Σ3 [1-10]((11 11 -1)/(115)) asymmetric tilt GB of fcc Rh by r²SCAN -> distance from the centre of the largest interstitial void to the nearest atomic nucleus 2.10 Å
Σ59 (7-13)[11-2] symmetric tilt grain boundary in bcc W by r²SCAN -> distance from the centre of the largest interstitial void to the nearest atomic nucleus 2.30 Å